DFT results

In2GaSb3 (space group P3m1, trigonal), neutral indium vacancy (V_In) (site 1 of 2), pure-element reservoirs, 24-atom supercell by r²SCAN => formation energy 2.7 eV